Zn4Pt15Sb (P4/mmm) / r2SCAN meta-GGA / ħω_p (intraband, unscreened) 3.87 eV / lowest of the three principal unscreened plasma energies 2.61 eV / lowest plasmon energy 23.88 eV / localized surface plasmon resonance quality factor −ε1/ε2 at 633 nm 0.12 / solar absorptivity of the opaque material 35 % / T_lum (film thickness 10 nm) 15 %
AuBaSe2 (P4mm) / r2SCAN+rVV10 / ħω_p (intraband, unscreened) 4.37 eV / lowest of the three principal unscreened plasma energies 0.27 eV / lowest plasmon energy 10.91 eV / interband absorption onset energy 0.53 eV / solar absorptivity of the opaque material 59 % / T_lum (film thickness 10 nm) 57 %
Ir12Y2P7 (P-3) / r2SCAN meta-GGA / ħω_p (intraband, unscreened) 2.39 eV / lowest of the three principal unscreened plasma energies 2.01 eV / lowest plasmon energy 22.03 eV / solar absorptivity of the opaque material 51 % / T_lum (film thickness 10 nm) 25 % / spectral width of the indefinite-permittivity range 0.00 eV
Zn8Ni4Ca (I4/mmm) / r2SCAN meta-GGA / ħω_p (intraband, unscreened) 5.70 eV / lowest of the three principal unscreened plasma energies 4.32 eV / lowest plasmon energy 13.02 eV / localized surface plasmon resonance quality factor −ε1/ε2 at 633 nm 0.17 / solar absorptivity of the opaque material 34 % / T_lum (film thickness 10 nm) 26 %
Cu5As (Cmmm) / r2SCAN meta-GGA / ħω_p (intraband, unscreened) 6.79 eV / lowest of the three principal unscreened plasma energies 6.36 eV / lowest plasmon energy 16.53 eV / localized surface plasmon resonance quality factor −ε1/ε2 at 633 nm 0.50 / solar absorptivity of the opaque material 31 % / T_lum (film thickness 10 nm) 30 %
HfTiBiAs (P-6m2) / r2SCAN meta-GGA / ħω_p (intraband, unscreened) 2.12 eV / lowest of the three principal unscreened plasma energies 1.93 eV / lowest plasmon energy 18.20 eV / solar absorptivity of the opaque material 48 % / T_lum (film thickness 10 nm) 25 % / spectral width of the indefinite-permittivity range 0.00 eV
CoFeYB2 (I-4m2) / r2SCAN meta-GGA / ħω_p (intraband, unscreened) 2.46 eV / lowest of the three principal unscreened plasma energies 1.94 eV / lowest plasmon energy 18.02 eV / solar absorptivity of the opaque material 51 % / T_lum (film thickness 10 nm) 36 % / spectral width of the indefinite-permittivity range 0.00 eV
Rh4ScCa2As3 (P-4m2) / r2SCAN meta-GGA / ħω_p (intraband, unscreened) 2.70 eV / lowest of the three principal unscreened plasma energies 2.57 eV / lowest plasmon energy 15.04 eV / solar absorptivity of the opaque material 50 % / T_lum (film thickness 10 nm) 32 % / spectral width of the indefinite-permittivity range 0.00 eV
Ba3Zn3In8 (Immm) / r2SCAN meta-GGA / ħω_p (intraband, unscreened) 3.27 eV / lowest of the three principal unscreened plasma energies 3.11 eV / lowest plasmon energy 10.78 eV / localized surface plasmon resonance quality factor −ε1/ε2 at 633 nm 0.39 / solar absorptivity of the opaque material 34 % / T_lum (film thickness 10 nm) 19 %
Bi4AuRh (C2/c) / r2SCAN+rVV10 / ħω_p (intraband, unscreened) 3.31 eV / lowest of the three principal unscreened plasma energies 2.92 eV / lowest plasmon energy 15.41 eV / solar absorptivity of the opaque material 40 % / T_lum (film thickness 10 nm) 18 % / spectral width of the indefinite-permittivity range 0.00 eV
NiVTa (Imma) / r2SCAN meta-GGA / ħω_p (intraband, unscreened) 3.33 eV / lowest of the three principal unscreened plasma energies 2.87 eV / lowest plasmon energy 20.26 eV / localized surface plasmon resonance quality factor −ε1/ε2 at 633 nm 0.02 / solar absorptivity of the opaque material 37 % / T_lum (film thickness 10 nm) 17 %
AlPdMgSc (F-43m) / r2SCAN meta-GGA / ħω_p (intraband, unscreened) 1.99 eV / lowest plasmon energy 13.42 eV / interband absorption onset energy 0.90 eV / localized surface plasmon resonance quality factor −ε1/ε2 at 633 nm 0.05 / solar absorptivity of the opaque material 49 % / T_lum (film thickness 10 nm) 29 %